Calculated properties

compound & space group & system & method & calculated band gap [eV] \\
\hline
Co$_{2}$GaIr$_{2}$Mn$_{2}$Si & P$\bar{4}$m2, #115 & -0.75% equibiaxial strain in (001) & HISS & 0.0 \\